compound & space group & case & theory & V/N [Å³ per atom] \\
\hline
BST 50/50 & P4/mmm & (110) biaxial strain, ε = -0.5% & rigid-ion Morse (force field) & 12.4 \\
W$_2$Mo & Cmme & (001) biaxial strain, ε = +2.4% & EAM (force field) & 16.2 \\